First-principles data

CuCdAlTe3 (copper cadmium aluminum telluride) in Cm | r2SCAN's bands fitted to HSE06's (with spin-orbit coupling) | band gap of the bands used, in HSE06 with spin-orbit coupling 1.32 eV